Computed values

DFT-PBEsol run on C₃GeSi₃Sn (Cm), neutral Si antisite on the Ge site (SiGe), 32-atom cell, chemical potentials of the pure elements finished: ΔE_f = -0.1 eV
r2SCAN+D3(BJ) run on C₃La₂ (I4̄3d), neutral vacant C site (VC), 40-atom host supercell, La-rich regime finished: ΔE_f = 0.4 eV
DFT-PBE run on MoRuTaW (F4̄3m), neutral vacant Ta site (VTa), 32-atom cell, chemical potentials of the pure elements (remark: doubtful: it includes the strain energy of another functional's geometry) finished: ΔE_f = 1.6 eV
DFT (LDA) run on NbWS2Se2 (P-6m2), neutral W vacancy, 24-atom cell, from the pure elements (remark: doubtful: it includes the strain energy of another functional's geometry) finished: ΔE_f = 6.2 eV
WC run on Al₂Ga₂InN₅ (Cm), neutral In antisite on the Al site (InAl) (site 2 of 2), 30-atom cell, chemical potentials of the pure elements (remark: doubtful: it includes the strain energy of another functional's geometry) finished: ΔE_f = 3.0 eV
rev-vdW-DF2 run on MoS₄V (P6̄m2), neutral vanadium antisite on the Mo site, 24-atom cell, chemical potentials of the pure elements finished: ΔE_f = 0.1 eV
PBE+D3(BJ) run on BiSb₃Te₆ (Cm), neutral Bi antisite on the Sb site (BiSb) (site 1 of 3), 30-atom cell, chemical potentials of the pure elements finished: ΔE_f = -0.3 eV
BLYP+D3(BJ) run on Bi₂Sb₂Se₃Te₃ (P1̄), neutral Bi antisite on the Te site (BiTe) (3-fold site), 30-atom cell, chemical potentials of the pure elements (remark: doubtful: it includes the strain energy of another functional's geometry) finished: ΔE_f = 0.6 eV
MACE-MPA-0 (machine-learned potential) run on AlGaO₃ (R3̄), neutral vacant Al site (VAl), 40-atom cell, chemical potentials of the pure elements finished: ΔE_f = 12.0 eV
PET-OMat-S+D3(BJ) (machine-learned potential) run on AlInN₃Sc (P3m1), neutral vacant N site (VN) (next to 3 In and 3 Sc), 24-atom cell, chemical potentials of the pure elements finished: ΔE_f = 2.7 eV
PET-OMAD-S (machine-learned potential) run on CdMgTe₃Zn (P3m1), neutral Zn antisite on the Mg site (ZnMg) (site 2 of 2), 48-atom cell, chemical potentials of the pure elements finished: ΔE_f = 0.9 eV
DFT-PBE run on NbO₁₀Ta₃ (Amm2), neutral vacant Ta site (VTa) (site 1 of 3), 28-atom cell, chemical potentials of the pure elements finished: ΔE_f = 18.5 eV
DFT-PBE run on rock-salt BrNa, neutral vacant Br site (VBr), 32-atom host supercell, Na-rich regime finished: ΔE_f = 0.9 eV
DFT (LDA) run on AgAu₄Y (F4̄3m), neutral Ag antisite on the Y site (AgY), 24-atom cell, chemical potentials of the pure elements (remark: doubtful: it includes the strain energy of another functional's geometry) finished: ΔE_f = 3.3 eV
DFT-r2SCAN run on rock-salt NSc (Fm3̄m), neutral Li interstitial (Liᵢ), 32-atom host supercell, N-rich regime finished: ΔE_f = 2.6 eV
BLYP run on CHf₃N₂ (P3̄m1), neutral vacant Hf site (VHf) (next to 6 N), 24-atom cell, chemical potentials of the pure elements (remark: doubtful: it includes the strain energy of another functional's geometry) finished: ΔE_f = 1.6 eV
DFT-PBE run on MoRu₆W (Amm2), neutral Ru antisite on the W site (RuW), -4.5% biaxial (112̄0) strain, 32-atom supercell, elemental reference states finished: ΔE_f = -0.1 eV
SCAN run on Ge₅Si (R3), neutral vacant Si site (VSi) (site 2 of 2), 24-atom host supercell, Si-rich regime (remark: doubtful: it includes the strain energy of another functional's geometry) finished: ΔE_f = 2.9 eV
MACE-MPA-0 (machine-learned potential) run on C₂GeSi₉ (Pm), neutral Si antisite on the C site (SiC) (site 1 of 2), 24-atom cell, chemical potentials of the pure elements finished: ΔE_f = 0.1 eV
DFT-PBE run on HgMg₃O₄ (Cmmm), neutral vacant Hg site (VHg), 32-atom cell, chemical potentials of the pure elements (remark: doubtful) finished: ΔE_f = 1.0 eV
MACE-MPA-0 (machine-learned potential) run on BeO₄S (I4̄), neutral vacant O site (VO), 30-atom cell, chemical potentials of the pure elements finished: ΔE_f = 3.2 eV
DFT-PBE run on PtSSe (P3m1), neutral H interstitial (Hᵢ), 24-atom cell, chemical potentials of the pure elements (remark: doubtful: it includes the strain energy of another functional's geometry) finished: ΔE_f = 0.8 eV
DFT-r2SCAN run on GeSi₇Ti₈ (P2/m), neutral vacant Si site (VSi) (site 2 of 5), 32-atom cell, chemical potentials of the pure elements finished: ΔE_f = 1.8 eV
DFT-PBE run on HfZr2SnS8 (C2/m), neutral S interstitial, 24-atom cell, from the pure elements finished: ΔE_f = 0.5 eV